First-principles data

Calculations on an In atom (neighbours O at 2.06, 2.06, 2.11, 2.13 and 2.23 Å; H at 2.11 Å; nearest metal Zn at 3.11 Å; 2.11 Å from the defect) at interstitial H (charge 0; as H on metal; nearest metals In at 2.1 Å, In at 2.7 Å, In at 2.8 Å, Zn at 3.0 Å and In at 3.4 Å) in low-density a-InGaZnO$_{4}$ (ρ = 5.53 g/cm³) with DFT-r2SCAN (remark: a learned potential made the glass; this form is never the stable one in HSE06) yield a N$_{s}$↑ − N$_{s}$↓ in the atom's PAW sphere of -0.009 electrons, a p-projected spin density integrated over the atomic PAW sphere of -0.002 electrons and a d contribution to the atomic spin moment inside the PAW sphere of 0.011 electrons.